- Ba-Mg-Pd-Zn compound BaMgPd2Zn2 (space group P-3m1, trigonal), biaxially strained by +1% in the (11-20) plane: DFT-PBEsol average DOS within approximately ±0.2 eV of the Fermi level 0.414 states/eV per atom, elastic strain energy 0.976 meV atom⁻¹, average in-plane normal stress (+ tensile, − compressive) 0.703 GPa
- calcium gold silicide CaAuSi3 (space group I4mm, tetragonal): r2SCAN+SOC average DOS within approximately ±0.2 eV of the Fermi level 0.241 states/eV per atom
- La-Hf-Al compound LaHf2Al4 (space group I4/mmm, tetragonal): OFR2 average DOS within approximately ±0.2 eV of the Fermi level 0.893 states/eV per atom
- Rh-Cu compound RhCu7 (space group Fm-3m, cubic): AM05 average DOS within approximately ±0.2 eV of the Fermi level 0.459 states/eV per atom
- Ta-Ru-Al compound Ta2RuAl (space group Immm, orthorhombic), lattice parameters set to Mo2RuAl values: hybrid DFT (HSE06) average DOS within approximately ±0.2 eV of the Fermi level 0.445 states/eV per atom, avg. Fermi velocity vF 5.407 10⁵ m/s
- Nb5Ga (space group Cmmm): r2SCAN+SOC average DOS within approximately ±0.2 eV of the Fermi level 0.846 states/eV per atom
- Sr5Mg (space group P4/mmm): WC average DOS within approximately ±0.2 eV of the Fermi level 1.337 states/eV per atom
- copper zinc tungsten arsenide CuZn2WAs4 (space group I-42m, tetragonal): DFT (r2SCAN) average DOS within approximately ±0.2 eV of the Fermi level 0.498 states/eV per atom
- Hf-Rh-In compound Hf4RhIn (space group P4/mmm, tetragonal), biaxially strained by -1.2% in the (001) plane: DFT-PBEsol average DOS within approximately ±0.2 eV of the Fermi level 0.704 states/eV per atom, elastic strain energy 2.211 meV atom⁻¹, average in-plane normal stress (+ tensile, − compressive) -1.630 GPa
- scandium titanium carbide Sc4TiC4 (space group I4/m, tetragonal): MS2 average DOS within approximately ±0.2 eV of the Fermi level 0.651 states/eV per atom
- nickel arsenide Ni2As (space group P4/nmm, tetragonal): r2SCAN+rVV10 average DOS within approximately ±0.2 eV of the Fermi level 0.836 states/eV per atom
- Li-Rh-Al compound LiRhAl2 (space group Fm-3m, cubic): r2SCAN+rVV10 average DOS within approximately ±0.2 eV of the Fermi level 0.351 states/eV per atom, avg. Fermi velocity vF 8.579 10⁵ m/s
- NbWRhCu (space group Pmm2): HISS average DOS within approximately ±0.2 eV of the Fermi level 0.468 states/eV per atom, avg. Fermi velocity vF 5.497 10⁵ m/s
- Ti-Ni compound Ti5Ni3 (space group P4/mmm, tetragonal): r2SCAN+rVV10 average DOS within approximately ±0.2 eV of the Fermi level 0.960 states/eV per atom
- W-Rh compound WRh (space group Pmma, orthorhombic): SCAN+rVV10 average DOS within approximately ±0.2 eV of the Fermi level 0.714 states/eV per atom, avg. Fermi velocity vF 5.152 10⁵ m/s
- Ir-In compound IrIn6 (space group P4/mmm, tetragonal), biaxially strained by -2% in the (001) plane: hybrid DFT (HSE06) average DOS within approximately ±0.2 eV of the Fermi level 0.418 states/eV per atom, average in-plane normal stress (+ tensile, − compressive) -2.127 GPa
- TaWMo (space group Amm2): WC average DOS within approximately ±0.2 eV of the Fermi level 0.471 states/eV per atom
- Ge3C (space group Imm2, orthorhombic): DFT (r2SCAN) average DOS within approximately ±0.2 eV of the Fermi level 0.191 states/eV per atom
- Hf3S2SeTe3 (space group R3, rhombohedral): optB86b-vdW average DOS within approximately ±0.2 eV of the Fermi level 0.178 states/eV per atom
- PbCrF6 (space group R-3): DFT-PBEsol average DOS within approximately ±0.2 eV of the Fermi level 0.866 states/eV per atom, spin polarization near the Fermi level 100 %, modulus of rigidity (Hill average) 10.21 GPa, VRH Young's modulus 23.03 GPa, C11 21.24 GPa, C12 -3.44 GPa
- MgCuPd2 (space group P4/mmm), on the lattice of MgPtPd2: DFT-PBEsol average DOS within approximately ±0.2 eV of the Fermi level 0.415 states/eV per atom, avg. Fermi velocity vF 6.428 10⁵ m/s
- zinc-blende cobalt mononitride, under 6 GPa pressure: rSCAN average DOS within approximately ±0.2 eV of the Fermi level 0.700 states/eV per atom, avg. Fermi velocity vF 5.092 10⁵ m/s
- CGeSi6 (space group Amm2, orthorhombic): DFT (LDA) average DOS within approximately ±0.2 eV of the Fermi level 0.099 states/eV per atom
- VCoGe (space group P63/mmc), -2.4% biaxial strain in the (0001) plane: hybrid DFT (HSE06) (remark: doubtful: the average over energy may be far from the value at the Fermi level itself, and can even change the other way) average DOS within approximately ±0.2 eV of the Fermi level 0.670 states/eV per atom